{"compound": "calcium thiosilicate(010) surface", "space_group": "Fddd", "system": "thickness t = 11.9 Å", "method": "r²SCAN", "E_surf [J m-2]": 0.69}
{"compound": "TiMo2Ga2", "space_group": "P4/mbm", "system": "(100) surface, 6.7 Å film", "method": "r²SCAN", "E_surf [J m-2]": 2.74}
{"compound": "ilmenite-type cobalt titanate(0001) surface", "system": "thickness t = 4.6 Å", "method": "PBEsol", "E_surf [J m-2]": 0.76}
{"compound": "Co2NiB (cobalt nickel boride)", "space_group": "I-4", "system": "(100) surface plane, thickness t = 8.4 Å", "method": "PET-OMat-S (machine-learned potential)", "E_surf [J m-2]": 2.64}
{"compound": "Sc5SiTe4(100) surface", "space_group": "I4/m", "system": "thickness t = 9.1 Å", "method": "HSE06", "remark": "doubtful: it includes the strain energy of another functional's geometry", "E_surf [J m-2]": 0.85}
{"compound": "Sc4PdNi3 intermetallic", "space_group": "R-3m", "system": "(10-10) surface plane, thickness t = 3.9 Å", "method": "HSEsol", "remark": "doubtful: it includes the strain energy of another functional's geometry", "E_surf [J m-2]": 1.61}
{"compound": "Rb2CdSbH(010) surface", "space_group": "P2_1/m", "system": "thickness t = 4.7 Å", "method": "vdW-DF2", "remark": "doubtful: it includes the strain energy of another functional's geometry", "E_surf [J m-2]": 0.28}
{"compound": "YH2Cl(11-20) surface", "space_group": "P6/mmm", "system": "thickness t = 11.4 Å", "method": "LDA", "remark": "doubtful: it includes the strain energy of another functional's geometry", "E_surf [J m-2]": 0.71}
{"compound": "Y3AlSe2 (yttrium aluminum selenide)", "space_group": "Immm", "system": "(001) surface plane, thickness t = 12.7 Å", "method": "PBEsol", "E_surf [J m-2]": 1.13}
{"compound": "Ni2AgAl3", "space_group": "P4/mmm", "system": "(110) surface, 4.1 Å film", "method": "r²SCAN", "E_surf [J m-2]": 1.48}
{"compound": "TlZnCl3 (thallium zinc chloride)", "space_group": "C2/m", "system": "(001) surface plane, thickness t = 14.6 Å", "method": "PBEsol", "E_surf [J m-2]": 0.05}
{"compound": "AuGaSe2", "space_group": "P42/m", "system": "(101) surface, 4.4 Å film", "method": "r2SCAN+SOC", "remark": "doubtful: it includes the strain energy of another functional's geometry", "E_surf [J m-2]": 0.28}
{"compound": "Cs2In2As2O(010) surface", "space_group": "C2/m", "system": "thickness t = 10.8 Å", "method": "HSE06", "E_surf [J m-2]": 0.43}
{"compound": "La4CoCl5 (lanthanum cobalt chloride)", "space_group": "C2/m", "system": "(010) surface plane, thickness t = 8.7 Å", "method": "r²SCAN", "E_surf [J m-2]": 0.58}
{"compound": "BaZrP2 (barium zirconium phosphide)", "space_group": "R-3m", "system": "(11-20) surface plane, thickness t = 7.8 Å", "method": "r²SCAN", "E_surf [J m-2]": 0.79}
{"compound": "Ru3Ni intermetallic", "space_group": "P-6m2", "system": "(11-20) surface plane, thickness t = 6.7 Å", "method": "r²SCAN", "E_surf [J m-2]": 3.21}
{"compound": "CsAlCl4", "space_group": "Pnma", "system": "(100) surface, 11.6 Å film", "method": "LDA", "remark": "doubtful: it includes the strain energy of another functional's geometry", "E_surf [J m-2]": 0.15}
{"compound": "AgCu6", "space_group": "Immm", "system": "(010) surface, 8.7 Å film", "method": "vdW-DF-cx", "remark": "doubtful: it includes the strain energy of another functional's geometry", "E_surf [J m-2]": 2.03}
{"compound": "CaRuIrSi2 (calcium ruthenium iridium silicide)", "space_group": "I-4m2", "system": "(100) surface plane, thickness t = 6.2 Å", "method": "PBEsol", "E_surf [J m-2]": 2.14}
{"compound": "Pb2SeTe(010) surface", "space_group": "C2/m", "system": "thickness t = 4.4 Å", "method": "r²SCAN", "E_surf [J m-2]": 0.21}
{"compound": "YRhSb", "space_group": "F-43m", "system": "(110) surface, 4.6 Å film", "method": "PET-OMat-S (machine-learned potential)", "E_surf [J m-2]": 0.94}
{"compound": "CsMnBiCl6 (cesium manganese bismuth chloride)", "space_group": "P312", "system": "(11-20) surface plane, thickness t = 6.8 Å", "method": "AM05", "remark": "doubtful: it includes the strain energy of another functional's geometry", "E_surf [J m-2]": 0.09}
{"compound": "HfTe4 (hafnium telluride)", "space_group": "P4/mcc", "system": "(110) surface plane, thickness t = 13.8 Å", "method": "r²SCAN", "E_surf [J m-2]": 0.13}
{"compound": "IrPd3 intermetallic", "space_group": "I4/mmm", "system": "(100) surface plane, thickness t = 3.9 Å", "method": "PBEsol", "E_surf [J m-2]": 2.12}
{"compound": "BaIn2Te4 (barium indium telluride)", "space_group": "I422", "system": "(100) surface plane, thickness t = 16.9 Å", "method": "r²SCAN", "E_surf [J m-2]": 0.20}
{"compound": "alumina(010) surface", "space_group": "C2/c", "system": "thickness t = 5.7 Å", "method": "PET-MAD-S 1.6+D3(BJ) (machine-learned potential)", "E_surf [J m-2]": 1.96, "measured": "Al2O3 (phase not stated): mean surface energy 0.905 J/m² (polycrystal)"}
{"compound": "MgRh4Ge6 (magnesium rhodium germanide)", "space_group": "I-42m", "system": "(001) surface plane, thickness t = 13.6 Å", "method": "r²SCAN", "E_surf [J m-2]": 1.37}
{"compound": "AgAl3 intermetallic", "space_group": "P4/nmm", "system": "(110) surface plane, thickness t = 10.2 Å", "method": "HSE06", "remark": "doubtful: it includes the strain energy of another functional's geometry", "E_surf [J m-2]": 1.03}
{"compound": "CoNiSi (cobalt nickel silicide)", "space_group": "Pnma", "system": "(110) surface plane, thickness t = 4.4 Å", "method": "PET-OMat-S (machine-learned potential)", "E_surf [J m-2]": 2.04}
{"compound": "HfPtZn intermetallic", "space_group": "Cmcm", "system": "(100) surface plane, thickness t = 4.3 Å", "method": "PBEsol", "E_surf [J m-2]": 1.98}
{"compound": "TiVO4", "space_group": "I41md", "system": "(110) surface, 11.4 Å film", "method": "MACE-MPA-0 (machine-learned potential)", "E_surf [J m-2]": 0.60}
{"compound": "ZrAgAl", "space_group": "Cmcm", "system": "(010) surface, 8.0 Å film", "method": "r2SCAN+SOC", "E_surf [J m-2]": 1.49}